When orthorhombic Pd3Se2 (Cmcm, #63) is calculated with PET-OMat-S (machine-learned potential), the bulk modulus is 113 GPa.
We ran HSE06 on rhombohedral BaCoF6 (R-3m, #166) and found that its calculated band gap is 2.8 eV.